DFT results

- Cs5AgS2 in Imm2: GGA-PBE mass per unit volume 3.17 g/cm^3, ΔE vs. competing phases 50 meV per atom, cohesive energy (E_coh) 2.25 eV/atom